Calculated properties

With PBEsol ΔSCF on r²SCAN+rVV10 geometries, we obtain for a surface Zr atom (bonded to 6 O, and to O of the adsorbate; 1.6 Å below the adsorbate-free surface's top heavy atom) beside reacted MeSO3H (split into CH3O3S (on Zr) and H (on O)) on hydroxylated monoclinic ZrO2(-111), with 4.5 bridging OH per nm² (coverage 0.75 per nm²) (remark: its lab check passed, but had no case like this; other products may be lower; less sure for a transition metal in a compound) a Zr 3d5/2 core-level shift with respect to the substrate line of -0.21 eV.
With DFT (LDA), we obtain for polar orthorhombic (Pca21) ZrO2 with Ti on 6.25% of the cation sites (coherently strained (001) film, +2% biaxial, disorder represented by one Zr30Ti2O64 quasirandom cell, single ferroelectric domain, 1-axis long, 3-axis parallel to the fluorite-referenced polarization) (remark: not checked against measurements) a d33,f (clamped film, out-of-plane) of -7.70 pm/V.
With DFT (r2SCAN), we obtain for t-Hf0.5Zr0.5O2 (space group P42/nmc) with 3.12% Ca on cation sites, 1.56% compensating V_O and 3.12% uncompensated V_O, each per O site (unstressed, disorder represented by a single Zr16Hf15CaO61 quasirandom cell) (remark: not checked against measurements; the tetragonal cell is distorted, and is tetragonal only on average; the atoms moved further after the cell was relaxed, which leaves some stress) a shortest pseudocubic lattice parameter of 5.084 Å, an intermediate pseudocubic lattice constant of 5.087 Å and a longest pseudocubic lattice parameter of 5.186 Å.
Calculations on Mg+Hf co-substituted rocksalt AlN (cation-site fractions: 25% Mg, 25% Hf) (unstressed, disorder represented by a single Al24Mg12Hf12N48 quasirandom cell) with HSE06 on r²SCAN+rVV10 geometries (remark: the same calculation in r2SCAN+rVV10 missed its lab check) yield an energy above the wurtzite phase of 25.7 meV per formula unit.
With transition-state theory on optB88-vdW//r²SCAN+rVV10, we obtain for MoO2Cl2 adsorbed on a full inhibitor layer of methanethiol (bound by MeSH + OH* → CH3S* + H2O; 4.5 per nm²) on a-Al2O3 slab with 7.2 surface OH per nm² (1.11 nm² surface unit cell, gas-phase pressure of 10 Pa) (remark: not checked against measurements; one patch of a glass that a learned potential made; the slab has a lower form; with estimated vibrations) a log10(θ) at adsorption-desorption equilibrium for the intact molecule, 400 °C, reactions ignored of -5.6.
Calculations on hydrogen in an interstitial position neighboring substitutional copper on the zinc site in zincite (zinc oxide) (charge +1, spin 1/2, about Cs symmetry, nucleus: H with 1 O at 0.96 Å and 1 Cu at 1.99 Å, part of the defect, 1.99 Å from the atom with the most spin) with hybrid DFT (HSE06) yield a ¹H Fermi contact coupling of 0.99 MHz, an electron–nuclear dipolar coupling A_dip of ¹H (A∥ = A_iso + 2A_dip) of 5.92 MHz, a Voronoi atomic spin population ρ of -0.008 electrons and a Np↑ − Np↓ in the atom's PAW sphere of -0.001 electrons.
With a collision-limit estimate on CCSD(T)//PBE0-D3(BJ), we obtain for the gas-phase reaction ZnCl(hfac) → ZnCl + hfac (hfac: hexafluoroacetylacetonato) (remark: not checked against measurements) a common logarithm of an upper bound on the high-pressure-limit rate constant in s⁻¹ at 200 °C of -27.9, a common logarithm of an upper bound on the high-pressure-limit rate constant in s⁻¹ at 300 °C of -19.6 and a common logarithm of an upper bound on the high-pressure-limit rate constant in s⁻¹ at 400 °C of -13.7.
With r²SCAN with semicore states, we obtain for a Ga atom (bonded to 4 O at 1.83 to 1.88 Å) (the lower in coupling of 2 such) in amorphous InGaO_x (In/Ga = 3/1) (defect-free, melt-quenched sample 2) (remark: such values missed their lab check; a learned potential made the glass) a nuclear quadrupole coupling constant C_Q of ⁷¹Ga of 7.1 MHz.
Calculations on a pair of neutral Cr and Mo atoms in vacuum (lowest-lying electronic state obtained) with scalar-relativistic r²SCAN yield an E(HOMO) at a distance of 2 Å of -4.64 eV.
With DFT (PBEsol), we obtain for a random distribution of Ti on the Hf sublattice of cubic hafnium nitride in Fm-3m (24% of Hf sites, equivalent to 12.0 per 100 total lattice sites) a density of states at the Fermi level of 0.34 states/(eV atom).
Calculations on the gas-phase reaction ZnCl2(py) → ZnCl2 + pyridine (py: pyridine) with PBE0-D3(BJ) yield an interatomic distance from zinc to the nitrogen atom of the leaving ligand in the reactant of 2.062 Å, a Wiberg-Mayer bond order to the leaving group (total) of 0.20, a relaxed force constant of the breaking bond of 101 N/m, a Q_Bader(L), L = leaving ligand, reactant geometry of 0.13 e and a vertical bond dissociation energy, electronic energy only of 147 kJ mol⁻¹.
With r²SCAN+rVV10, we obtain for the (10-10) 180° domain wall in wurtzite GaN (IDB*, zigzag orientation, biaxial strain ε = -4% in the plane normal to [0001]) an average bond length of Ga in the domain interior of 1.906 Å, a mean Ga bond length at the domain wall of 1.895 Å and a mean Ga bond length at the transition state for domain-wall motion of 1.887 Å.
Calculations on chemical (antisite) disorder in tetragonal Ru2Al3 in I4/mmm (chemical long-range order 0.50 on a scale from 0 for random to 1 for ordered) with DFT (PBEsol) (remark: a cell changed shape, which a film might not allow) yield a density of 6.73 g/cm3 and a volume change relative to the perfect crystal with the same number of lattice sites (uncertainty at least 0.5 percentage points) of 3.6 %.
With transition-state theory on rev-vdW-DF2//r²SCAN+rVV10, we obtain for (cyclopentadienyl)tris(dimethylamido)hafnium adsorbed on a full inhibitor layer of ethanol (bound by EtOH → C2H5O* + ½ H2; 6.7 per nm²), less one molecule per cell, on bare W(110) (1.48 nm² cell) (remark: not checked against measurements; its electronic state is in doubt; the reference layer relaxed to a lower form; with estimated vibrations) a log10 of the molecular desorption rate constant in s⁻¹ at 150 °C of 12.2.
With ωB97M-V/SMD//B3LYP-D4, we obtain for the HF2⁻-induced splitting of the Hf–O bond in a water-solvated hafnium silicate cluster (Hf(OH)3-OSi(OH)3) (3 added explicit waters, c(etchant) = 1 mol/L, via initial addition of the new group to the metal) (remark: this method missed its lab check; includes the metal's uptake of water; the metal may hold too few waters; forms with a further bridge, which can be much lower, were left out) an electronic energy of the third intermediate relative to the separated reactants (with the bond whole and a new group other than water on the metal) of -180.0 kJ/mol and an E_elec(PC) rel. to isolated reactants of -191.3 kJ mol⁻¹.
Calculations on the polar dissociation of an isolated HNO3 molecule to NO3⁻ and H⁺ by electron impact (parent molecule: nitric acid) with r²SCAN-D4//ωB97X-D3(BJ) (remark: not checked against measurements) yield a thermodynamic energy threshold E_thr at 0 K of 14.03 eV.
With RPBE//rev-vdW-DF2, we obtain for SiH3SiH2SiH2 dissociation into SiH2SiH2 and SiH3 on the Si-terminated (011) surface of PtSi (lattice axes b < a < c) an activation energy (Ea) relative to the adsorbed reactant state of 0.72 eV.
Calculations on Sm-doped antipolar orthorhombic Pbca HfO2 with 6.25% Sm on the cation sites and 1.56% charge-compensating O vacancies on the O sites (unstressed, disorder represented by a single Hf30Sm2O63 quasirandom cell) with HSE06 on r²SCAN+rVV10 geometries (remark: not checked against measurements) yield a total energy difference with respect to the polar Pca2_1 polymorph of -10.0 meV per formula unit.
With DFT (PBEsol), we obtain for monoclinic (P21/c) HfO2 with Si on 3.12% of the cation sites (stress-free, one quasi-random Hf31SiO64 cell) (remark: not checked against measurements) a shortest pseudocubic lattice parameter of 5.084 Å, an intermediate pseudocubic lattice constant of 5.148 Å and a longest pseudocubic lattice parameter of 5.286 Å.
Calculations on a surface Rh atom (bonded to H and 9 Rh, and to P of the adsorbate; 0.1 Å above the adsorbate-free surface's top heavy atom; one of 2 alike) beside reacted PH3 (split into HP (on Rh) and 2 × H (on Rh)) on adsorbate-free Rh (111) facet (1.01 nm⁻² coverage) with r²SCAN on r²SCAN+rVV10 geometries (remark: other products may be lower) yield a Bader effective charge of rhodium in the ground state of -0.06 e and a Bader atomic charge q(Rh) in the core-hole final state, hole charge counted of -0.17 e.
With HSE06 ΔSCF, we obtain for an O atom (bonded to 3 Al at 1.73 to 1.94 Å; 2.5 Å from the defect's centre; 5.1 Å into the amorphous Al2O3 from the interface) at an O vacancy (charge +2; 5.1 Å into the amorphous Al2O3 from the interface) in a stack of all-amorphous Al2O3-on-InGaZnO4 stack (remark: atoms' shifts narrowly missed their lab check; one small model of the interface; includes a wider rearrangement of the stack; the band offset between the layers probably has the wrong sign) an O 1s core-level shift with respect to the mean binding energy in the interior of a-InGaZnO4 without the defect of 0.84 eV.
Calculations on the reaction [C2H5O]* + HfI4 → I* + [C2H5O]HfI3 at a full inhibitor layer of ethanol (bound by EtOH + OH* → C2H5O* + H2O; 5.9 per nm²), less one molecule per cell, on a-HfO2 slab with 6.7 surface OH per nm² (1.19 nm² surface unit cell, gas-phase pressure of 10 Pa) with transition-state theory on optB88-vdW//r²SCAN+rVV10 (remark: not checked against measurements; in the adsorbed product the ligand only bridges to the surface; one patch of a glass that a learned potential made; with estimated vibrations) yield an Ea for desorption of the gaseous product (Arrhenius, 250 °C) of 1.01 eV and a log10 of the rate coefficient for desorption of the gaseous product in s⁻¹ at 250 °C of 10.4.
With DD-r²SCAN, we obtain for substitutional manganese on the silicon site in zinc-blende SiGe (ordered alloy, total magnetic moment 3 μB for q = 0 and 4 μB for q = -1) (remark: may be a broken-symmetry spin state; such barriers missed their lab check, and real ones can be far lower) a nonradiative electron capture barrier in the Marcus approximation, charge state 0 before capture of 1.36 eV.
Calculations on the reaction C5HF6O2* + H2 → Hhfac + H* at a full inhibitor layer of hexafluoroacetylacetone (enol) (bound by Hhfac + OH* → C5HO2F6* + H2O; 0.7 per nm²) on model SiOCH: methylated a-SiO2, 2.8 Si-CH3 nm⁻², 1.4 OH nm⁻² (1.45 nm² surface unit cell, gas-phase pressure of 10 Pa) with transition-state theory on HSE06-D3(BJ)//r²SCAN+rVV10 (remark: r2SCAN+rVV10 missed its lab check on layers' densities and losses; one patch of a glass that a learned potential made; the slab may have a lower form) yield an Arrhenius activation energy referenced to the adsorbed state at 250 °C of 1.73 eV, a base-10 logarithm of the unimolecular rate constant from the adsorbed state in s⁻¹ at 250 °C of -7.9, a log10(k_−1/s⁻¹) for the reverse step at 250 °C of -0.7 and a log10 of the reaction probability per surface collision at 250 °C of -20.3.
With a mean-field microkinetic model on rev-vdW-DF2 (worse than guessing on published processes), we obtain for thermal ALD of Ni2Si on Ni-terminated δ-Ni2Si(100) (axes b < a < c) from NiCp2, then SiHCl3, then H2 (doses: 10 Pa for 2 s then 100 Pa for 10 s then 100 Pa for 10 s, with 5 s purges) (remark: this model missed its lab check; the model has no sink for the precursor's carbon, so any that stays limits growth; some by-products' volatility is assumed; no growth of Ni2Si; that may be false, as this functional puts deposition too far uphill) a net Ni growth per cycle at 100 °C of 0.00 atoms/nm² and a net Si growth per cycle at 100 °C of 0.00 atoms/nm².
With HSE06 on r²SCAN geometries, we obtain for an O atom (bonded to 2 In and 1 Ga at 1.80 to 2.16 Å) in low-density amorphous InGaZnO4 (5.53 g/cm³) (defect-free, melt-quenched sample 5) (remark: such values missed their lab check; a learned potential made the glass) a NQCC C_Q for ¹⁷O of 5.24 MHz.
With HSE06 on r²SCAN geometries (VASP), we obtain for Ga_Si at the (111) extrinsic stacking fault in cubic silicon in Fd-3m (q = -1, with respect to the same defect in the bulk) (remark: not checked against measurements) a relative energy of the site with local cubic stacking at a distance of 1.2 Å from the middle of the fault of -0.009 eV, an E_site at d = 2.0 Å from the fault center (hexagonal layer) of -0.028 eV and an E_site at d = 4.3 Å from the fault center (hexagonal layer) of -0.030 eV.
Calculations on the reaction O-H* + Ge2H6 → O-GeH3* + GeH4 on a-Si2N2O with NH2, OH and NH surface densities of 1.7, 3.4 and 3.4 nm⁻² (1.18 nm² supercell) with ωB97M-V//r²SCAN+rVV10 (remark: r2SCAN+rVV10 missed its lab check on barriers; a lower path may exist; its edge-sharing tetrahedra may be unusually reactive; one patch of a glass that a learned potential made; the saddle may be that of another motion; the slab has a lower form) yield a surface reaction barrier starting from the adsorbed state of 1.79 eV and a transition-state energy referenced to the reactants at infinite separation of 1.24 eV.
With harmonic transition-state theory on r²SCAN+rVV10//rev-vdW-DF2, we obtain for the reaction Mo((CH3)3CN)* → Mo(CH3C(CH2)(CH3)N)* + H* on Si-terminated Mo3Si(110) (remark: the same calculation in rev-vdW-DF2 missed its lab check on barriers; the barrier may be too low, as DFT didn't follow the whole path) a log10(k1/s⁻¹), forward step, T = 200 °C of 4.4, a log10(k1/s⁻¹), forward step, T = 300 °C of 5.9, a log10(k1/s⁻¹), forward step, T = 400 °C of 6.9 and a log10 kb (s⁻¹ per site, unit coverages) at 300 °C of 10.8.
Calculations on orthorhombic CaAuIn2 in Cmcm (r2SCAN-relaxed structure, a < c < b) with DFT (r2SCAN) yield a ballistic-limit conductance per cross-sectional area, current crossing the (001) plane of 0.361 ×10¹⁵ S/m², a ballistic-limit conductance per cross-sectional area, current crossing the (100) plane of 0.406 ×10¹⁵ S/m², a ballistic-limit conductance per cross-sectional area, current crossing the (010) plane of 0.315 ×10¹⁵ S/m², a ballistic-limit conductance per cross-sectional area, current crossing the (110) plane of 0.397 ×10¹⁵ S/m², a ballistic-limit conductance per cross-sectional area, current crossing the (101) plane of 0.404 ×10¹⁵ S/m² and a ballistic-limit conductance per cross-sectional area, current crossing the (011) plane of 0.359 ×10¹⁵ S/m².
Calculations on substitutional antimony on the indium site in zinc-blende indium phosphide in F-43m (electrically neutral) with PBEsol (partly with r²SCAN force constants) + T-matrix and Boltzmann transport (remark: the same calculation in r2SCAN missed its lab check; from a small supercell, whose images affect the defect strongly; the force constants are rough) yield a phononic thermal conductivity at 300 K with 1 × 10¹⁷ defects per cubic centimeter of 50.0 W m⁻¹ K⁻¹, a phonon thermal conductivity at 300 K and a defect density of 1 × 10¹⁸ cm⁻³ of 43.8 W m⁻¹ K⁻¹, a phononic thermal conductivity at 300 K with 1 × 10¹⁹ defects per cubic centimetre of 29.8 W m⁻¹ K⁻¹, a lattice thermal conductivity (LTC) with 1 × 10^20 defects/cm^3 at T = 300 K of 15.3 W m⁻¹ K⁻¹ and a lattice thermal conductivity (LTC) with 1 × 10^21 defects/cm^3 at T = 300 K of 5.67 W m⁻¹ K⁻¹.
Calculations on the gas-phase reaction e + SnCl4(NH3) → NH3⁺ + SnCl4 + 2e with B2GP-PLYP-D3(BJ)//ωB97X-D3(BJ) (remark: not checked against measurements) yield a thermodynamic energy threshold E_thr at 0 K of 10.66 eV.